Simulation summary

When H4CdO2F2 (C2/m) (on the lattice of H4NiO2F2) is calculated with r2SCAN+rVV10, the avg. NN distance r$_{NN}$ is 1.218 Å and the avg. NN distance at the Cd site (6 neighbors) is 2.183 Å.

We ran rev-vdW-DF2 on Ti$_2$N$_2$BrI (No. 25) (on the lattice of Hf2N2BrI) and found that its avg. NN distance r$_{NN}$ is 2.293 Å and its avg. NN distance at the Ti site (4 neighbors) is 2.065 Å.

When gray As (No. 166) (+2.4% biaxial strain in the (0001) plane, other dimensions held) is calculated with r2SCAN+D3(BJ), the avg. NN distance r$_{NN}$ is 2.549 Å, the d$_{min}$(As–first shell) is 2.549 Å and the distance from As to its farthest first-shell neighbor is 2.549 Å.

When In$_4$BNAs$_4$ (No. 160) (on the lattice of In4BNP4) is calculated with r²SCAN, the avg. NN distance r$_{NN}$ is 2.280 Å and the average As-site bond length (first coordination sphere) is 2.416 Å.

We ran PBEsol on MnFeNi$_6$ intermetallic (No. 123) (+1.2% shear strain between [110] and [001]) and found that its avg. NN distance r$_{NN}$ is 2.454 Å, its d$_{min}$(Ni–first shell) is 2.439 Å and its distance from Ni to its farthest first-shell neighbor is 2.515 Å.

When Mn3Ni (P-4m2) (on the lattice of Mn3Rh) is calculated with PBEsol, the avg. NN distance r$_{NN}$ is 2.502 Å and the avg. NN distance at the Ni site (12 neighbors) is 2.556 Å.

We ran r²SCAN on body-centered cubic Nb (-3% uniaxial strain along [001], other dimensions held) and found that its avg. NN distance r$_{NN}$ is 2.834 Å, its d$_{min}$(Nb–first shell) is 2.834 Å and its distance from Nb to its farthest first-shell neighbor is 2.834 Å.

When the lithium lutetium iron oxide LiLu$_2$FeO$_6$ (No. 148) (spins up-up-down) is calculated with PBEsol, the avg. NN distance r$_{NN}$ is 1.918 Å.

We ran r²SCAN on the hafnium aluminum carbide Hf$_4$AlC$_3$ (No. 194) (+1% biaxial strain in the (11-20) plane, other dimensions held) and found that its avg. NN distance r$_{NN}$ is 2.357 Å, its d$_{min}$(C–first shell) is 2.228 Å and its distance from C to its farthest first-shell neighbor is 2.401 Å.

We ran HSE06+D3 on 2H-WS$_2$ (No. 194) (+3.6% shear strain between [11-20] and [1-100]) and found that its avg. NN distance r$_{NN}$ is 2.377 Å, its d$_{min}$(W–first shell) is 2.377 Å and its distance from W to its farthest first-shell neighbor is 2.406 Å.

When CuC$_4$P$_3$ (No. 46) (on the lattice of AgC4P3) is calculated with r2SCAN+D3(BJ), the avg. NN distance r$_{NN}$ is 1.579 Å and the avg. NN distance at the Cu site (5 neighbors) is 2.467 Å.

We ran r²SCAN on BiNbO4 (P-1) (+1% biaxial strain in the (010) plane, other dimensions held) and found that its avg. NN distance r$_{NN}$ is 1.978 Å, its d$_{min}$(O–first shell) is 1.834 Å and its distance from O to its farthest first-shell neighbor is 2.370 Å.

We ran PBEsol on the potassium cadmium hydride K$_2$CdH$_4$ (No. 139) (on the lattice of K2MgH4) and found that its avg. NN distance r$_{NN}$ is 2.222 Å and its avg. NN distance at the Cd site (6 neighbors) is 2.006 Å.

When La$_2$Al$_4$Si$_4$ON (No. 123) (on the lattice of La2Rh4Si4ON) is calculated with PBEsol, the avg. NN distance r$_{NN}$ is 2.090 Å and the avg. NN distance at the Al site (4 neighbors) is 2.369 Å.

We ran r²SCAN on AgPtCuAl$_5$ intermetallic (No. 99) (+1.5% uniaxial strain along [001], other dimensions held) and found that its avg. NN distance r$_{NN}$ is 2.685 Å, its d$_{min}$(Pt–first shell) is 2.657 Å and its distance from Pt to its farthest first-shell neighbor is 2.829 Å.

When Cu$_3$Bi intermetallic (No. 139) (on the lattice of Ni3Bi) is calculated with r²SCAN, the avg. NN distance r$_{NN}$ is 2.666 Å and the avg. NN distance at the Cu site (12 neighbors) is 2.676 Å.

When the barium titanium niobium oxide Ba$_2$TiNbO$_6$ (No. 123) (+2.25% shear strain between [100] and [001]) is calculated with r²SCAN, the avg. NN distance r$_{NN}$ is 2.176 Å, the d$_{min}$(O–first shell) is 2.023 Å and the distance from O to its farthest first-shell neighbor is 2.027 Å.

We ran r²SCAN on the lead vanadium oxide PbV$_2$O$_6$ (No. 51) (on the lattice of PbNb2O6) and found that its avg. NN distance r$_{NN}$ is 1.901 Å and its avg. NN distance at the V site (6 neighbors) is 1.946 Å.

When V5CuC2 (Immm) (on the lattice of V5AuC2) is calculated with r²SCAN, the avg. NN distance r$_{NN}$ is 2.176 Å and the avg. NN distance at the Cu site (10 neighbors) is 2.693 Å.

When CrPd$_2$ intermetallic (No. 11) (+2.4% biaxial strain in the (001) plane, other dimensions held) is calculated with PBEsol, the avg. NN distance r$_{NN}$ is 2.673 Å, the d$_{min}$(Pd–first shell) is 2.672 Å and the distance from Pd to its farthest first-shell neighbor is 2.798 Å.

We ran r²SCAN on orthorhombic Cd2SnSTeSe (Cmcm, #63) (at the lattice parameters of Pb2SnSTeSe) and found that its avg. NN distance r$_{NN}$ is 2.822 Å and its avg. NN distance at the Cd site (6 neighbors) is 3.116 Å.

When Ag$_3$Cu$_5$ intermetallic (No. 8) (on the lattice of Ag3Al5) is calculated with r²SCAN, the avg. NN distance r$_{NN}$ is 2.648 Å and the avg. NN distance at the Cu site (12 neighbors) is 2.810 Å.

When Na$_2$CN$_2$ (No. 12) (+2% biaxial strain in the (001) plane, other dimensions held) is calculated with HSE06, the avg. NN distance r$_{NN}$ is 1.702 Å, the d$_{min}$(N–first shell) is 1.233 Å and the distance from N to its farthest first-shell neighbor is 1.233 Å.

We ran r²SCAN on the calcium nickel arsenide Ca$_2$Ni$_3$As (No. 166) (+2.4% shear strain between [0001] and [11-20]) and found that its avg. NN distance r$_{NN}$ is 2.666 Å, its d$_{min}$(As–first shell) is 2.506 Å and its distance from As to its farthest first-shell neighbor is 2.556 Å.